Calculated properties

Task: estimate the r2SCAN meta-GGA result for silver scandium fluoride (AgScF5) in Immm, #71.
Answer: net magnetization 0.00 μB/atom

Q: What does r2SCAN+U give for barium manganese oxide (Ba4Mn3O10) in Cmce, #64?
A: The net magnetization is 0.00 μB/atom.

Task: estimate the r2SCAN+rVV10 result for Rb2AgU2S6 in C2/m.
Answer: net magnetization 0.27 μB/atom

Q: What does r2SCAN meta-GGA give for intermetallic Ba2Zn5In3 in P-4m2, #115?
A: The net magnetization is 0.06 μB/atom.